DFT results

Compound  Space group  Theory  Remark  Formation energy referenced to the P2/m phases of ZrTiS₄ and ZrTiSe₄ [meV atom⁻¹]
monoclinic Zr₂Ti₂Se₃S₅  Cm  r2SCAN+D3(BJ)  doubtful: the cell and its end members may not have kept one structure  8.468
Zr2Ti2Se7S  Cm  r2SCAN+D3(BJ)  doubtful: the cell and its end members may not have kept one structure  2.251